Calculated properties

With ωB97M-V//ωB97X-D3(BJ), we obtain for gaseous TiCl2Br2 (name: dibromodichlorotitanium) a cation relaxation energy (E_relaxed − E_neutral geometry) of -0.49 eV and a change in anion energy upon geometry optimization from the neutral structure of -0.53 eV.
Calculations on gaseous MoCpCl (name: chloro(cyclopentadienyl)molybdenum) with ωB97M-V//ωB97X-D3(BJ) yield a cation relaxation energy (E_relaxed − E_neutral geometry) of -0.22 eV and a change in anion energy upon geometry optimization from the neutral structure of -0.03 eV.
With ωB97M-V//ωB97X-D3(BJ), we obtain for gaseous Al(SiH3)Cl2 (name: dichloro(silyl)aluminium) a cation relaxation energy (E_relaxed − E_neutral geometry) of -0.88 eV and a change in anion energy upon geometry optimization from the neutral structure of -0.89 eV.
Calculations on gaseous AuMe3(PMe3) (name: trimethyl(trimethylphosphine)gold) with ωB97M-V//ωB97X-D3(BJ) yield a cation relaxation energy (E_relaxed − E_neutral geometry) of -0.51 eV.
Calculations on gaseous TaCl4(OiPr) (name: tetrachloro(isopropoxo)tantalum) with ωB97M-V//ωB97X-D3(BJ) yield a cation relaxation energy (E_relaxed − E_neutral geometry) of -1.14 eV and a change in anion energy upon geometry optimization from the neutral structure of -0.30 eV.
With ωB97M-V//ωB97X-D3(BJ), we obtain for gaseous InCl2(OSiMe3) (name: dichloro(trimethylsiloxo)indium) a cation relaxation energy (E_relaxed − E_neutral geometry) of -1.00 eV and a change in anion energy upon geometry optimization from the neutral structure of -1.43 eV.
Calculations on gaseous BiO (name: bismuth monoxide) with ωB97M-V//ωB97X-D3(BJ) yield a cation relaxation energy (E_relaxed − E_neutral geometry) of -0.06 eV and a change in anion energy upon geometry optimization from the neutral structure of -0.08 eV.
Calculations on gaseous WO(NMe2)2 (name: bis(dimethylamido)oxotungsten) with ωB97M-V//ωB97X-D3(BJ) yield a cation relaxation energy (E_relaxed − E_neutral geometry) of -0.08 eV.
Calculations on gaseous AlEtCl2 (name: dichloro(ethyl)aluminium) with ωB97M-V//ωB97X-D3(BJ) yield a cation relaxation energy (E_relaxed − E_neutral geometry) of -0.94 eV.
Calculations on gaseous Al(iBu)Cl2 (name: dichloro(isobutyl)aluminium) with ωB97M-V//ωB97X-D3(BJ) yield a cation relaxation energy (E_relaxed − E_neutral geometry) of -0.93 eV.
With ωB97M-V//ωB97X-D3(BJ), we obtain for gaseous SnHF2 (name: difluorohydridotin) a cation relaxation energy (E_relaxed − E_neutral geometry) of -1.10 eV and a change in anion energy upon geometry optimization from the neutral structure of -0.54 eV.
Calculations on gaseous SnCl3(OPh) (name: trichloro(phenoxo)tin) with ωB97M-V//ωB97X-D3(BJ) yield a cation relaxation energy (E_relaxed − E_neutral geometry) of -0.67 eV and a change in anion energy upon geometry optimization from the neutral structure of -1.31 eV.
Calculations on gaseous Zr(NMe2)2(OH)2 (name: bis(dimethylamido)dihydroxozirconium) with ωB97M-V//ωB97X-D3(BJ) yield a cation relaxation energy (E_relaxed − E_neutral geometry) of -0.73 eV.
With ωB97M-V//ωB97X-D3(BJ), we obtain for gaseous GaMe2(nPr) (name: dimethyl(propyl)gallium) a cation relaxation energy (E_relaxed − E_neutral geometry) of -0.98 eV.
Calculations on gaseous Ru(O2CH)2 (name: bis(formato)ruthenium) with ωB97M-V//ωB97X-D3(BJ) yield a cation relaxation energy (E_relaxed − E_neutral geometry) of -0.19 eV.
With ωB97M-V//ωB97X-D3(BJ), we obtain for gaseous C2F5CH=CH2 (name: 3,3,4,4,4-pentafluoro-1-butene) a cation relaxation energy (E_relaxed − E_neutral geometry) of -0.34 eV.
Calculations on gaseous SnH(NH2)3 (name: triamidohydridotin) with ωB97M-V//ωB97X-D3(BJ) yield a cation relaxation energy (E_relaxed − E_neutral geometry) of -0.68 eV.
With ωB97M-V//ωB97X-D3(BJ), we obtain for gaseous CuH(acac) (name: (acetylacetonato)hydridocopper) a cation relaxation energy (E_rearranged − E_neutral geometry) of -2.62 eV and a change in anion energy upon geometry optimization from the neutral structure of -0.42 eV.
With ωB97M-V//ωB97X-D3(BJ), we obtain for gaseous Zn(O2CH)2 (name: bis(formato)zinc) a cation relaxation energy (E_rearranged − E_neutral geometry) of -0.92 eV.
With ωB97M-V//ωB97X-D3(BJ), we obtain for gaseous GaMe2Ph (name: dimethyl(phenyl)gallium) a cation relaxation energy (E_relaxed − E_neutral geometry) of -0.45 eV.
Calculations on gaseous Si(OH)2(OEt) (name: ethoxodihydroxosilicon) with ωB97M-V//ωB97X-D3(BJ) yield a cation relaxation energy (E_relaxed − E_neutral geometry) of -1.59 eV and a change in anion energy upon geometry optimization from the neutral structure of -0.78 eV.
With ωB97M-V//ωB97X-D3(BJ), we obtain for gaseous ZnCl2(NH3) (name: amminedichlorozinc) a cation relaxation energy (E_relaxed − E_neutral geometry) of -0.83 eV and a change in anion energy upon geometry optimization from the neutral structure of -0.36 eV.
Calculations on gaseous CH2SiH3 (name: silylmethyl radical) with ωB97M-V//ωB97X-D3(BJ) yield a cation relaxation energy (E_rearranged − E_neutral geometry) of -2.56 eV and a change in anion energy upon geometry optimization from the neutral structure of -0.26 eV.
With ωB97M-V//ωB97X-D3(BJ), we obtain for gaseous IrI(CO) (name: carbonyliodoiridium) (remark: a ground state's spin is unsure) a cation relaxation energy (E_relaxed − E_neutral geometry) of -0.48 eV and a change in anion energy upon geometry optimization from the neutral structure of -0.18 eV.
Calculations on gaseous RuH2(CO)3 (name: tricarbonyldihydridoruthenium) with ωB97M-V//ωB97X-D3(BJ) yield a cation relaxation energy (E_rearranged − E_neutral geometry) of -1.58 eV and a change in anion energy upon geometry optimization from the neutral structure of -0.19 eV.
Calculations on gaseous HfCl(OMe) (name: chloro(methoxo)hafnium) with ωB97M-V//ωB97X-D3(BJ) (remark: the spin-orbit correction may lower a closed shell slightly too much) yield a cation relaxation energy (E_relaxed − E_neutral geometry) of -0.54 eV and a change in anion energy upon geometry optimization from the neutral structure of -0.12 eV.
With ωB97M-V//ωB97X-D3(BJ), we obtain for gaseous CrO2(OH)2 (name: dihydroxodioxochromium) a cation relaxation energy (E_relaxed − E_neutral geometry) of -0.64 eV and a change in anion energy upon geometry optimization from the neutral structure of -0.73 eV.